Simulation summary

transition state of the gas-phase ligand exchange MoH2(EtCp)2 + Zn(C2H5)2 → MoH(C2H5)(EtCp)2 + ZnH(C2H5), singlet pathway; ωB97X-D3(BJ); Mo-H distance (breaking bond) 2.71 Å; Mo-H Mayer bond order (breaking bond) 0.15; Zn-C distance (breaking bond) 2.06 Å; Zn-C Mayer bond order (breaking bond) 0.72; Mo-C distance (forming bond) 3.16 Å; Mo-C Mayer bond order (forming bond) 0.21